{"formula": "reaction CH2SiH3(g) → SiH3CH(g) + H(g)", "case": "parent molecule: silylmethyl radical", "xc": "ωB97M-V//ωB97X-D3(BJ)", "remark": "not checked against measurements", "bond dissociation energy (BDE) at 0 K [eV]": 4.38}
{"formula": "amorphous 4:2:3 indium-gallium-zinc oxide", "case": "O atom (neighbours Zn at 2.00 Å (which has 4 O), In at 2.09 Å (5 O), In at 2.20 Å (5 O), In at 2.45 Å (6 O); 2.23 Å from the defect) at an O vacancy (charge +2; the missing O was bonded to 2 In, 1 Ga and 1 Zn; nearest metals Zn at 2.0 Å, In at 2.3 Å, In at 2.4 Å, Ga at 2.5 Å and Ga at 2.7 Å), broadening = 1 eV, energy calibrated to expt. ZnO peak", "xc": "r2SCAN with a full core hole", "remark": "such values missed their lab check; a learned potential made the glass", "leading-edge position of the O K-edge XAS at σ_abs = 0.25 Mb [eV]": 531.42, "O K-edge absorption centroid position in the 528–548 eV window [eV]": 538.11, "O K-edge XAS peak position (1st of 3 peaks) [eV]": 533.3, "energy position of oxygen K-edge XANES peak 2 of 3 [eV]": 538.5, "energy position of peak 3 of 3 in the O K-edge absorption spectrum [eV]": 545.5}
{"formula": "clean W(110) surface", "case": "O atom (in C5O5W; bonded to C; one of 3 alike) of reacted W(CO)6 (split into C5O5W (on W) and CO (on W)), coverage 0.88 × 10¹⁴ cm⁻²", "xc": "r2SCAN+rVV10", "remark": "other products may be lower", "d(O–C) [Å]": 1.14, "z − z(top heavy atom of the adsorbate-free surface) [Å]": 4.5}
{"formula": "ligand-exchange reaction RuOF4 + SiH3N(CH3)2 → RuO(N(CH3)2)F3 + SiH3F in the gas phase", "xc": "ωB97M-V//ωB97X-D3(BJ)", "remark": "not checked against measurements", "heat of reaction ΔH at 298 K [kJ mol⁻¹]": -179.4, "Gibbs free energy of reaction at 100 °C and 1 bar [kJ mol⁻¹]": -178.6, "Gibbs free energy of reaction at 200 °C and 1 bar [kJ mol⁻¹]": -177.9, "Gibbs free energy of reaction at 300 °C and 1 bar [kJ mol⁻¹]": -177.1, "Gibbs free energy of reaction at 400 °C and 1 bar [kJ mol⁻¹]": -176.2}
{"formula": "OH-terminated amorphous Al2O3 (7.2 OH nm⁻²)", "case": "reaction Mo(CO)6 → Mo(CO)5* + CO at a full inhibitor layer of bis(dimethylamino)dimethylsilane (bound by SiMe2(NMe2)2 + H* → SiC4H12N* + C2H7N; 1.8 per nm²), cell footprint 1.11 nm², gas pressure set to 10 Pa", "xc": "transition-state theory on optB88-vdW//r2SCAN+rVV10", "remark": "not checked against measurements; one patch of a glass that a learned potential made; the slab has a lower form; with estimated vibrations", "log10 of the net rate per site in s⁻¹ at 150 °C, ignoring competing reactions": -11.5, "log10 of the net rate per site in s⁻¹ at 250 °C, ignoring competing reactions": -9.5, "log10 of the net rate per site in s⁻¹ at 350 °C, ignoring competing reactions": -8.1}
{"formula": "gas-phase dissociation SiH2(SMe) → SiH2 + SMe", "xc": "B2GP-PLYP-D3(BJ)//ωB97X-D3(BJ)", "remark": "not checked against measurements", "bond dissociation energy (BDE) at 0 K [eV]": 2.76}
{"formula": "reaction of Si(NH2)3-N(SiH3)2 (Si3N4 cluster model) with two HF in water to break the Si–N bond", "case": "associative mechanism, 3 additional explicit waters, preformed etchant complex at 1 mol/L", "xc": "ωB97M-V/C-PCM//B3LYP-D4", "remark": "this method missed its lab check", "free energy of adduct intermediate IM3 with respect to the isolated reactants at 25 °C [kJ mol⁻¹]": -90.6, "ΔG(TS4) vs. separated reactants (2 H transfers, 25 °C) [kJ mol⁻¹]": -10.6, "ΔG(INT4) vs. separated reactants (adduct, 25 °C) [kJ mol⁻¹]": -27.7, "Gibbs energy change from the separated reactants to the fifth transition state (Si–N bond rupture) at 25 °C [kJ mol⁻¹]": -22.5, "Gibbs energy ΔG of the post-reactive complex relative to the reactants at infinite separation (25 °C) [kJ mol⁻¹]": -98.8}
{"formula": "gas-phase ion-pair formation e⁻ + InH2(OSiMe3) → InH2⁺ + OSiMe3⁻ + e⁻", "xc": "r2SCAN-D4//ωB97X-D3(BJ)", "remark": "not checked against measurements", "thermochemical onset at 0 K [eV]": 7.94}